Simulation summary

We ran LAK on r2SCAN geometries on an O atom (bonded to 2 In, 1 Ga and 1 Zn; 3.25 Å from the defect) at interstitial H (charge +1; as a hydroxyl; nearest metals Zn at 2.2 Å, Zn at 2.4 Å, Zn at 2.7 Å, In at 2.7 Å and In at 2.9 Å) in InGaZnO$_4$ in the amorphous state (remark: such values missed their lab check; a learned potential made the glass) and found that its ¹⁷O C_Q is -2.53 MHz.
We ran r2SCAN with semicore states on an O atom (bonded to 4 In at 2.13 to 2.53 Å) in indium gallium oxide (amorphous, 3 In per 1 Ga) (defect-free, quenched sample 1) (remark: such values missed their lab check; a learned potential made the glass) and found that its ¹⁷O C_Q is 2.50 MHz.
We ran LAK on r2SCAN geometries on an O atom (bonded to 1 In and 3 Zn; 3.79 Å from the defect) at an O vacancy (charge 0; the missing O was bonded to 1 In and 2 Zn; nearest metals In at 1.8 Å, Zn at 1.8 Å, Zn at 2.2 Å, Zn at 2.8 Å and In at 3.4 Å) in amorphous mixed oxide of indium, gallium and zinc in the atomic proportions 1:1:2 (remark: such values missed their lab check; a learned potential made the glass) and found that its ¹⁷O C_Q is -2.85 MHz.